First-principles data

- a free-standing (111) film of 5 cation layers cut from monoclinic (P21/c) ZrO2, with 3 H2O taken up on each face per 49 Å² cell: r2SCAN+rVV10 (remark: not checked against measurements) CN_eff (cation layer 1 from the surface, two-face average) 6.5, CN_eff (cation layer 2 from the surface, two-face average) 6.6, CN_eff (cation layer 3 from the surface, two-face average) 6.7